Calculated properties

C12H36Cl12O6S6Tc3 (P-1), at 3 GPa by vdW-DF-cx (remark: doubtful) -> electron effective mass 4.81 electron masses
Cs2HgSe2 (C2/m) by AM05 -> electron effective mass 0.37 electron masses
Cd₄S₂SeTe (P4̄m2) by DFT (r2SCAN) -> electron effective mass 0.11 electron masses
MgHg₂Zn₃Te₆ (Pmm2), at 2 GPa by PBEsol+D3 -> electron effective mass 0.07 electron masses
C12H8AgN5O3 (C2) by HISS -> electron effective mass 2.19 electron masses
C₄H₁₀F₄GeS₂ (P2₁/c) by r²SCAN+D3(BJ) (remark: doubtful) -> electron effective mass 3.53 electron masses
ScLuO₃ (R3̄c), on the lattice of YLuO3 by DFT (PBEsol) -> electron effective mass 0.60 electron masses
YSc3O6 (R-3) by DFT (PBEsol) -> electron effective mass 1.38 electron masses
C16H10ZnN4O2 (P-1), -2.4% uniaxial strain along [100] by GAM (remark: doubtful) -> electron effective mass 6.16 electron masses
Na₂SrSe₂ (P3̄m1) by GLLB-SC -> electron effective mass 0.28 electron masses
AsF₃ (trifluoroarsine) (P6₃/mmc) by TASK -> electron effective mass 1.27 electron masses
Be₂SnGeAs₄ (I4̄) by DFT (PBEsol) -> electron effective mass 0.29 electron masses
C₉H₃BCl₄F₂N₂ (P1̄) by DFT (LDA) (remark: doubtful) -> electron effective mass 3.53 electron masses
BaCa₄Te₃Se₂ (Cm), +2.4% biaxial strain in the (010) plane by hybrid DFT (HSE06) (remark: doubtful) -> electron effective mass 0.38 electron masses
LiAuH₂S₂ (Pm), at 6 GPa by DFT (r2SCAN) (remark: doubtful) -> electron effective mass 0.26 electron masses
LT-TiPtGe, +3.6% shear strain between [001] and [110] by hybrid DFT (HSE06) (remark: doubtful: the result may have an error that comes from the set-up or the analysis) -> electron effective mass 1.99 electron masses
KAlSe₂O₈ (P3̄m1), at 8 GPa by DFT (r2SCAN) -> electron effective mass 0.51 electron masses
YScTa₂O₈ (I4̄), on the lattice of YLuTa2O8 by DFT (r2SCAN) -> electron effective mass 2.70 electron masses
MgLaScO₄ (Aem2), on the lattice of MgLaLuO4 by DFT (r2SCAN) -> electron effective mass 1.11 electron masses
C₉H₅N (P1̄), at 1 GPa by r²SCAN+D3(BJ) (remark: doubtful) -> electron effective mass 2.39 electron masses
CuNCO (P21/m) by rev-vdW-DF2 -> electron effective mass 1.21 electron masses
C₆HI₂N₃O₆ (C2), at 1.5 GPa by rVV10 -> electron effective mass 3.00 electron masses
C₁₆H₁₀HgN₄S₄ (C2), -2.4% biaxial strain in the (001) plane, other dimensions held by r²SCAN+D3(BJ) (remark: doubtful) -> electron effective mass 0.63 electron masses
Zr4Pt4SnGeSi2 (Pm), -2.4% uniaxial strain along [001] by DFT (PBEsol) (remark: doubtful) -> electron effective mass 1.17 electron masses
CuC₂N₃ (copper(I) dicyanamide) (Cmcm), +3.6% shear strain between [001] and [100] by PBEsol+D3 -> electron effective mass 0.33 electron masses
MgPb₂ZnTe₄ (Pmm2) by SCAN -> electron effective mass 0.30 electron masses
AuCuBrI (P3m1) by DFT (r2SCAN) -> electron effective mass 0.12 electron masses
N₃I (iodine azide) (Cmc2₁), at 4 GPa by HSE06+D3 -> electron effective mass 3.06 electron masses
BNH₂ (P4₃2₁2), at 1 GPa by non-SCC DFTB+LJ (tight binding) (remark: doubtful) -> electron effective mass 8.68 electron masses
C₂H₆Hg (P2₁/c), at 0.5 GPa by HSE06+D3 (remark: doubtful) -> electron effective mass 1.03 electron masses
MgPb₄SSe₄ (I4/m) by hybrid DFT (HSE06) -> electron effective mass 0.21 electron masses
C₃H₃BrN₂O₃ (P2₁/m) by r²SCAN+rVV10 -> electron effective mass 4.11 electron masses